Simulation summary

Calculations on interstitial Ru in wurtzite GaN [P63mc] (charge 0, atom: N with 1 Ru at 1.82 Å and 2 Ga at 1.85 to 1.92 Å, 1.8 Å from the defect) with r²SCAN (remark: the ground state's spin is unsure) yield a Bader charge of N (ground state) of -1.29 e and a change in the Bader charge of N (from the perfect crystal) of 0.32 e.
With r²SCAN, we obtain for a palladium-for-aluminum substitution in aluminium nitride (in the q = -3 charge state) a Bader charge of N (one atom 3.3 Å from the defect's centre) of -2.41 e.